First-principles data

crystal  system  method  remark  molecular ΔE_ads (negative for binding) [eV]
amorphous HfO2 with 6.7 OH per nm²  ZrCl4 adsorbed on a full inhibitor layer of (dimethylamino)trimethylsilane (bound by SiMe3(NMe2) + H* → SiC3H9* + C2H7N; 2.5 per nm²), less one molecule per cell,, 1.19 nm² cell  r2SCAN+rVV10  not checked against measurements; one patch of a glass that a learned potential made  -2.24